compound  space group  system  theory  result  experiment
2H-silicon carbide  -  neutral C antisite on the Si site, periodic cell with 36 atoms  HSE06@PBE  calculated width of the largest electronic gap close to EF 3.196 eV; calculated occupied-unoccupied gap 3.196 eV  undoped SiC (2H, P63mc): band gap 3.3 eV
In2AlGa2As5  P1  -  HSE06@PBE  calculated energy gap 1.11 eV  -
HfSn2Se6  C2/m  two-dimensional crystal, 2-layer stack  PBE+D3(BJ)  electron affinity (EA) 5.52 eV  -
rutile GeO2  P42/mnm  (100) surface, 6.6 Å film  HSE06  valence band maximum below the vacuum level 9.70 eV  -